First-principles data

With r2SCAN, we obtain for TiV3C4 (space group R-3m) an elastic shear modulus of 222 GPa and a Young's modulus E of 536 GPa.

With r2SCAN, we obtain for Ru2HfGe (space group Fm-3m) an elastic shear modulus of 112 GPa and a Young's modulus E of 290 GPa.

With r2SCAN, we obtain for Ba3Mn4Hg2As4 (space group I4/mmm) an elastic shear modulus of 21 GPa and a Young's modulus E of 54 GPa.

With r2SCAN, we obtain for MnRu4AlB2 (space group R-3m, no. 166) an elastic shear modulus of 107 GPa and a Young's modulus E of 280 GPa.

With r2SCAN+U, we obtain for RbFeO2 (rubidium ferrite) (space group P21/c, no. 14) an elastic shear modulus of 25 GPa and a Young's modulus E of 65 GPa.

With r2SCAN, we obtain for Ca2MnNbO6 (space group P1, no. 1) an elastic shear modulus of 70 GPa and a Young's modulus E of 185 GPa.

With r2SCAN, we obtain for Ti4MnInGa2 (space group P4/mmm, no. 123) an elastic shear modulus of 33 GPa and a Young's modulus E of 90 GPa.

With r2SCAN, we obtain for gamma-antimony trioxide an elastic shear modulus of 18 GPa and a Young's modulus E of 38 GPa.